Calculated properties

hexagonal wurtzite Al0.86Sc0.14N(0001) slab between the Ta-terminated (111) surfaces of two TaN electrodes shorted together, t_FE = 8 cation layers, ordered alloy (minority-cation zigzag chains), B1-TaN strained to match the FE, single domain, abrupt electrode/FE interfaces by PBEsol on r²SCAN+rVV10 geometries (remark: the same calculation in r2SCAN+rVV10 missed its lab check; an electrode reconstructed; includes any change in the interface's bonding) → change in the interfacial barrier E_C − E_F on ferroelectric switching (P away from minus toward the electrode) -0.17 eV
a shorted capacitor of polar (Pca21) Hf0.5Zr0.5O2 (001) between Hf-ended HfN(111) electrodes, 8 cation planes thick, ordered alloy, rock-salt HfN strained to fit the film, abrupt single-domain model, polarization counted from cubic fluorite by r²SCAN+rVV10 (remark: this method missed its lab check; the electrode is strained by up to 5.3%; includes any change in the interface's bonding) → change in the interfacial barrier E_C − E_F on ferroelectric switching (P away from minus toward the electrode) 0.53 eV, λ_eff 0.048 Å
ferroelectric o-phase (Pca21) Hf0.5Zr0.5O2 (001) layer between two grounded O-terminated RuO2 (100) contacts, 8 cation planes thick, ordered alloy, rutile RuO2 strained to fit the film, abrupt single-domain model, polarization counted from cubic fluorite, with 1/2 O removed and 1/2 F added for each outermost cation at its top interface, at the bottom electrode by spin-polarized r²SCAN+rVV10 on geometries relaxed without spin (remark: the same calculation in r2SCAN+rVV10 missed its lab check; an electrode reconstructed; sensitive to spin; includes any change in the interface's bonding) → change in the interfacial barrier E_C − E_F on ferroelectric switching (P away from minus toward the electrode) 1.73 eV
tetragonal (P4mm) PbTiO3(001) sandwiched between short-circuited Rh(001) electrodes, 16 cation planes thick, ending in TiO2 below and PbO above, fcc Rh strained to fit the film, abrupt single-domain model, at the top electrode by LDA on r²SCAN+rVV10 geometries (remark: the same calculation in r2SCAN+rVV10 missed its lab check; carriers spilled into the film in r2SCAN+rVV10, so barriers and fields reflect a pinned band edge, not the interface; includes any change in the interface's bonding) → change in the interfacial barrier E_C − E_F on ferroelectric switching (P away from minus toward the electrode) 0.06 eV